Computed values

[r²SCAN+rVV10] thallium lead bismuth selenide TlPb2BiSe4 in P4/mmm, (110)-oriented surface: vacuum work function = 3.97 eV
[r2SCAN] Nb4Si in R-3, no spin: V/N = 16.9 A^3/atom
[HSE06] iron scandium oxide Fe3ScO6 in C2/c: calculated band gap = 3.33 eV
[r²SCAN+U] Mn2WO5 in P-1: calculated band gap = 1.78 eV
[r2SCAN] titanium iron cobalt silicide TiFeCoSi in F-43m, (210)-oriented surface: surface energy = 2.65 J/m2
[r²SCAN+rVV10] B2TeS2 in P1: V/N = 18.9 A^3/atom
[r²SCAN+U] titanium vanadium oxide TiV2O4 in Imma: calculated density = 4.53 g/cc, energy above the lowest-energy combination of other phases = 31 meV atom⁻¹
[r2SCAN] CuFe5N4 in P-4m2: V/N = 11.1 A^3/atom